Task: estimate the r²SCAN result for MgMnS2 (Pbcn).
Answer: largest atomic moment 4.31 μB, magnetisation 0.00 T and lead of parallel spins over the best other order -99 meV per magnetic atom

Task: estimate the r²SCAN result for LiLuO2 (Pbca, #61).
Answer: density 7.66 g/cm³, energy above competing phases 29 meV/atom and cohesive energy 6.05 eV/atom

Task: estimate the r²SCAN result for NiIrP (P4/nmm, #129).
Answer: volume 12 Å³/atom

Q: What does HSE give for AuAlO2 (I-4m2)?
A: The calculated band gap is 2.2 eV.

Q: What does r²SCAN give for ordered Hg0.5Cd0.5S (P3m1, #156)?
A: The density is 6.09 g/cm³, the energy above competing phases is 19 meV/atom and the cohesive energy is 2.37 eV/atom.

Task: estimate the r2SCAN+rVV10 result for BiPt2TeBr2 (Pmmm, #47).
Answer: formation energy -0.4 eV/atom

Q: What does HSE give for Cs4Pb4Sn5 (I4mm, #107)?
A: The calculated least direct gap is 1.58 eV.

Q: What does GGA-PBEsol give for Rh2Sb (Fm-3m, #225)?
A: The resistivity at 300 K of a square wire 8 nm wide is 20.2 μΩ cm.

Q: What does r2SCAN+U give for MnGaO2(OH)2 (Fdd2, #43)?
A: The formation energy is -1.7 eV/atom.

Task: estimate the r²SCAN result for CsTl3F4 (R3m, #160).
Answer: formation energy -2.1 eV/atom

Q: What does r²SCAN give for Pb2MgTeO6 (Fm-3m)?
A: The density is 8.64 g/cm³, the energy above competing phases is 6 meV/atom and the cohesive energy is 4.28 eV/atom.

Task: estimate the r2SCAN+U result for CuCoF6 (Imma, #74).
Answer: formation energy -1.9 eV/atom